Calculated properties

According to r2SCAN-D4//ωB97X-D3(BJ), the gas-phase oxidative addition Rh(CH2CHCH2)(CO)2 + CH3CH2I → Rh(CH2CHCH2)(C2H5)I(CO)2 (remark: the same calculation in ωB97M-V missed its lab check on transition metals' reaction enthalpies) has a ΔH_r(T = 298 K) of -21.6 kJ/mol.
According to r2SCAN-D4//PBE0-D3(BJ), the gas-phase reaction InH2(iBu) → InH + isobutane (remark: not checked against measurements) has a 298 K reaction enthalpy of -18.1 kJ/mol.
According to PBE0-D3(BJ)//ωB97X-D3(BJ), the gas-phase ligand exchange Ru(C2H5)Cp(CO)2 + Al(CH3)3 → Ru(CH3)Cp(CO)2 + Al(C2H5)(CH3)2 (remark: not checked against measurements) has a ΔH_r(T = 298 K) of 12.8 kJ/mol.
According to PBE0-D3(BJ), the gas-phase reaction WOCl3 → WCl3 + O (remark: not checked against measurements) has a ΔH_r(T = 298 K) of 651.1 kJ/mol and an entropy change of the reaction at 298 K and 1 bar of 130 J/(mol K).
According to PW6B95-D3(BJ)//ωB97X-D3(BJ), NbF₅ + SiF₂ → Nb(SiF₃)F₄ (insertion, gas phase) (remark: the same calculation in ωB97M-V missed its lab check on transition metals' reaction enthalpies) has a ΔH_r(T = 298 K) of -111.2 kJ/mol.
At the PBE0-D3(BJ) level, the gas-phase reaction Al(CH3CH(CH2)CH3)2Cl → Al(CH3CH(CH2)CH3)2 + Cl (remark: not checked against measurements) shows a ΔH_r(T = 298 K) of 502.5 kJ/mol and an entropy change of the reaction at 298 K and 1 bar of 131 J/(mol K).
According to r2SCAN-D4//PBE0-D3(BJ), the gas-phase reaction MoEt4 → MoHEt3 + C2H4 (remark: not checked against measurements) has a 298 K reaction enthalpy of 131.6 kJ/mol.
At the CCSD(T)//PBE0-D3(BJ) level, the gas-phase reaction MoEt6 + NH3 → MoEt5(NH2) + C2H6 (remark: not checked against measurements) shows a 298 K reaction enthalpy of -99.2 kJ/mol.
According to ωB97M(2)//PBE0-D3(BJ), the gas-phase reaction MoO2I2 + SiH4 → MoO2HI + SiH3I (remark: not checked against measurements) has a 298 K reaction enthalpy of 74.4 kJ/mol.
At the PBE0-D3(BJ) level, the gas-phase reaction AsMe3 + H2O → AsMe2(OH) + CH4 (remark: not checked against measurements) shows a 298 K reaction enthalpy of -21.7 kJ/mol and a ΔrS(298 K, 1 bar) of 3 J/(mol K).
At the r2SCAN-D4//PBE0-D3(BJ) level, the gas-phase reaction Ir(thd)(chd) + NH3 → Ir(NH2)(chd) + Hthd (chd: 1,3-cyclohexadiene, thd: 2,2,6,6-tetramethyl-3,5-heptanedionato) (remark: not checked against measurements) shows a 298 K reaction enthalpy of 99.5 kJ/mol.
According to r2SCAN-D4//ωB97X-D3(BJ), the gas-phase reaction HfI4 + SiF(OSiH3)3 → HfFI3 + SiI(OSiH3)3 (second reactant: a molecular model of a fluoride; surface modeled: silica) (remark: not checked against measurements) has a ΔH_r(T = 298 K) of 33.8 kJ/mol.
According to CCSD(T)//PBE0-D3(BJ), the gas-phase reaction N2H4 → 2 NH2 (remark: not checked against measurements) has a ΔH_r(T = 298 K) of 266.5 kJ/mol.
According to r2SCAN-D4//PBE0-D3(BJ), the gas-phase reaction AsH2(NHMe) → AsH + MeNH2 (remark: not checked against measurements) has a 298 K reaction enthalpy of 124.7 kJ/mol.
At the PBE0-D3(BJ) level, the gas-phase reaction Zn(C2H5)(hfac) → Zn(C2H5) + hfac (hfac: hexafluoroacetylacetonate) (remark: not checked against measurements) shows a ΔH_r(T = 298 K) of 419.0 kJ/mol and an entropy change of the reaction at 298 K and 1 bar of 200 J/(mol K).
At the ωB97M-V//ωB97X-D3(BJ) level, the gas-phase reaction Hf(CH3O)(MeCp)2(CH3) + SiH3NHSiH3 → Hf(N(SiH3)2)(CH3O)(MeCp)2 + CH4 (second reactant: a molecular model of an imide bridge; surface modeled: silicon nitride) (remark: not checked against measurements) shows a ΔH_r(T = 298 K) of -127.9 kJ/mol, a Gibbs free energy change for the reaction at 100 °C and 1 bar of -101.3 kJ/mol, a Gibbs free energy change for the reaction at 200 °C and 1 bar of -94.5 kJ/mol, a Gibbs free energy change for the reaction at 300 °C and 1 bar of -87.6 kJ/mol and a Gibbs free energy change for the reaction at 400 °C and 1 bar of -80.7 kJ/mol.